Compound & System & Method & Remark & Result \\
\hline
bare (110) face of NiAl & Cr atom (bonded to 6 C) of intact adsorbed Cr(CO)6, surface coverage 1.08 nm⁻² & RPBE ΔSCF on r2SCAN+rVV10 geometries & its lab check passed, but had no case like this; its calibration, in a metal, may not carry over; at best metastable, as a reacted form is lower; less sure for a transition metal in a compound & Cr 2p3/2 binding energy (referenced to the Fermi level, calibrated to one measured line) 574.97 eV \\
rhombohedral (R3m) InGaZnO4 in which 6.25% of the In is replaced by Zr ([Zr] = 7.7×10²⁰ cm⁻³) & crystalline, Ga and Zn in distinct layers, ordered neutral dopants, lattice constants fixed at pristine r2SCAN values, SOC neglected & LAK on r2SCAN geometries & not checked against measurements & Fermi velocity relative to that of the undoped band, corrected for supercell zone folding 0.99; band-unfolding weight on the Fermi surface 98 %; Zr-projected weight of the band at EF 0.4 %; host band weight on the substitution site before doping (at the Fermi surface) 1.8 % \\
unsupported (100) nanosheet comprising 8 cationic layers of t-HfO2 (P42/nmc) & indices for (a, b, c) = (3.6, 3.6, 5.2) Å, 5 H2O(ads) per 37 Å² on each side & PBEsol on r2SCAN+rVV10 geometries & not checked against measurements; it may have no barrier to the lower form; some molecules are loosely bound and turn easily; sensitive to the arrangement of H; only metastable & absolute difference in E_vac between the top and bottom surfaces 0.00 eV \\
gaseous SrCp & name: (cyclopentadienyl)strontium & PBE0-D3(BJ)//ωB97X-D3(BJ) & not checked against measurements & ionization energy without geometry relaxation 4.93 eV; AIE 4.86 eV; vertical electron affinity EA_v 0.65 eV; adiabatic electron affinity 0.72 eV; vertical detachment energy (VDE) of the anion 0.75 eV \\
low-cristobalite SiO2(101) (NH2 coverage: 4.9 nm⁻²) & loss peak (mostly the antisymmetric N-H stretch of weakly hydrogen-bonded NH2 bonded to Si; the higher in wavenumber of 2 such) in the infrared difference spectrum (after less before, reacting groups only, field normal to the surface, 20 cm-1 line width) of the step N-H* + HfCl4 → N-HfCl3* + HCl, computational cell 1.6 nm² in area & r2SCAN+rVV10 & not checked against measurements; one of several forms of this termination; the product may have lower forms & decrease in IR intensity per cell (single-line equivalent, matched by peak height) 18 km/mol \\
short-circuited metal-ferroelectric-metal capacitor of P4mm BaTiO3(001) with SrO-terminated SrRuO3(001) as the metal & 17 cation-containing layers, TiO2 facing the electrodes, film at -3% equibiaxial strain, cubic SrRuO3 perovskite strained into registry with it, atomically abrupt, monodomain & RPBE on r2SCAN+rVV10 geometries & not checked against measurements; sensitive to spin; carriers spilled into the film in r2SCAN+rVV10, so barriers and fields reflect a pinned band edge, not the interface & normal component of the electric field within the film (negative if directed against the polarisation) -3.9 MV/cm \\
gas-phase reaction WF6 + Si(OH)(CH3)(OSiH3)2 → W(OSi(CH3)(OSiH3)2)F5 + HF & second reactant: a molecular model of a silanol beside a methyl; surface modeled: a low-k organosilicate & r2SCAN-D4//ωB97X-D3(BJ) & not checked against measurements & activation enthalpy ΔH‡ at 298 K for the singlet pathway from isolated reactants 38.8 kJ mol⁻¹ \\
antipolar o-Hf0.25Zr0.75O2 (Pbca) with uncompensated V_O on 1.56% of O sites & zero stress, one Zr24Hf8O63 special quasirandom structure (SQS) & PBEsol & not checked against measurements & ΔE vs. Pca2_1 -13.8 meV per formula unit \\
pristine p(2×2)-reconstructed Si(100) with buckled dimers & surface Si atom (bonded to 3 Si, and to S of the adsorbate; 0.2 Å below the adsorbate-free surface's top heavy atom) beside reacted MeSH (split into CH3S (on Si) and H (on Si)), surface coverage 0.85 nm⁻² & r2SCAN+rVV10 & other products may be lower & length of the shortest silicon–silicon bond 2.37 Å; maximum bond distance r_max(Si–Si) 2.40 Å; bond length between surface Si and adsorbate S 2.13 Å \\
N occupying the oxygen site in a-InGaZnO4 & where the host O had one 1.97 Å bond to Zn and three bonds to In of 2.06, 2.20 and 2.21 Å & r2SCAN & a learned potential made the glass; not checked against measurements, and a related check on crystals missed; one site in one model & O vacancy filling energy relative to ½N2 (q = 0 empty, q = -1 filled, EF at the CBM, negative if exothermic) 0.72 eV; O vacancy filling energy relative to ½N2 (q = +2 empty, q = -1 filled, EF at the CBM, negative if exothermic) 0.88 eV \\
gaseous MoMe3 & name: trimethylmolybdenum & ωB97M-V without VV10//ωB97X-D3(BJ) & - & permanent dipole moment (PDM) 0.89 D \\
gaseous PH2(OEt)⁺ & doublet, cation of: ethoxyphosphine & ωB97X-D3(BJ) & - & center-to-ligand P-H separation 1.404 Å; d(P–O) 1.546 Å; θ_H-P-H 110 deg; smallest ∠(H–P–O) 106 deg; max. bond angle H-P-O 112 deg \\
chlorine substituting for aluminum at the Σ5 (310)[001] symmetric tilt grain boundary in θ-CuAl₂ & substitutional at an Al site 2.6 Å from the GB plane, one solute per 0.91 nm² & r2SCAN & not checked against measurements; the solute relaxes over 1 Å off that site & E_seg relative to a substitutional site in bulk CuAl2 (negative if bound) -0.34 eV \\
gaseous FeCp(NH2) & name: amido(cyclopentadienyl)iron & ωB97M-V without VV10//ωB97X-D3(BJ) & - & permanent dipole moment (PDM) 0.18 D \\
clean NiSi(010) slab (Miller indices referred to the Pnma cell with b shortest) & surface Si atom (bonded to 4 Ni and Si, and to C of the adsorbate; level with the adsorbate-free surface's top heavy atom) beside reacted MgCp2 (split into C5H5Mg (on Ni) and C5H5 (on Ni and Si)), surface coverage 0.89 nm⁻² & r2SCAN ΔSCF on r2SCAN+rVV10 geometries & its lab check passed, but had no case like this; the thin slab distorts; the surface is metastable, as it has a lower form; other products may be lower & Si 2p3/2 binding energy (referenced to the Fermi level, calibrated to one measured line) 99.56 eV; Si 2p3/2 binding energy shift relative to the substrate peak -0.01 eV; initial-state part of BE(Si 2p3/2) − BE(substrate Si 2p3/2) 0.00 eV; screening component of the substrate-referenced silicon 2p3/2 binding-energy shift -0.01 eV \\
organosilicate glass (SiCOH) with one methyl group to each Si (modelled as Si22C22O33H66) & reaction Si-O + HBr → Si-Br + H-O of one molecule with one Si-O bond, at one 1.63 Å bond picked as typical, with the attacked Si bonded to 3 O and 1 C, and the leaving O to 2 Si at an angle of 133° to the bond & rev-vdW-DF2 on r2SCAN+rVV10 geometries & not checked against measurements; the glass is a bond-switching model & relative energy ΔE of the reactant complex (free gas + empty glass = 0) 0.07 eV \\